HSE run on MoSc5N6 [C2/m] finished: electron effective mass m* = 0.34 m_e
r²SCAN+U+rVV10 run on SnMnGeCl6 [P-31c] finished: electron effective mass m* = 1.20 m_e
r²SCAN run on SrYbCN2Br2 [Cm] finished: electron effective mass m* = 0.45 m_e
r²SCAN+U+rVV10 run on Co2MgCl6 [C2/m] finished: electron effective mass m* = 27.00 m_e
r²SCAN+rVV10 run on Rb2AgBaCl5 [Cmc21] finished: electron effective mass m* = 0.48 m_e
r²SCAN+rVV10 run on C12H14N4O6Zn [P-1] finished: electron effective mass m* = 2.00 m_e
r²SCAN+rVV10 run on RaGaSnH [P3m1] finished: electron effective mass m* = 0.04 m_e
r²SCAN run on ZnCu2SiTe2S2 [Fmm2] finished: electron effective mass m* = 0.32 m_e
r²SCAN+rVV10 run on Ba2SeF2 [Fddd] finished: electron effective mass m* = 0.83 m_e
r²SCAN+rVV10 run on C15H12Ag2N4O6S [P-1] finished: electron effective mass m* = 7.10 m_e
r²SCAN+rVV10 run on NpLa3K4Se8 [R-3m] finished: electron effective mass m* = 0.67 m_e
r²SCAN run on AgSiF5 [C2/c] finished: electron effective mass m* = 0.63 m_e
r²SCAN run on AmNaP2S6 [P-1] finished: electron effective mass m* = 11.00 m_e
r²SCAN+rVV10 run on C12H28BrN [I-4] finished: electron effective mass m* = 0.96 m_e
r²SCAN run on K5MnH8 [Cmmm] finished: electron effective mass m* = 2.80 m_e
r²SCAN+U+rVV10 run on VTiRbBr6 [C2/c] finished: electron effective mass m* = 23.00 m_e
r²SCAN+rVV10 run on NH4F [P63mc] finished: electron effective mass m* = 0.64 m_e
r²SCAN+rVV10 run on C8H18N2NiO6 [P21] finished: electron effective mass m* = 36.00 m_e
r²SCAN+rVV10 run on HfAg3LiTe4 [P-43m] finished: electron effective mass m* = 1.10 m_e
r²SCAN+U run on Mo3KFr2F12 [R-3m] finished: electron effective mass m* = 1.30 m_e
r²SCAN+U+rVV10 run on MnK3Br5 [I4/mcm] finished: electron effective mass m* = 2.00 m_e
r²SCAN run on Al2Mg2CaN4 [Cm] finished: electron effective mass m* = 0.33 m_e
r²SCAN+U run on FeMgLu2O6 [P-1] finished: electron effective mass m* = 4.90 m_e
r²SCAN+rVV10 run on ordered ZnSnSb1.5As0.5 [C2] finished: electron effective mass m* = 0.03 m_e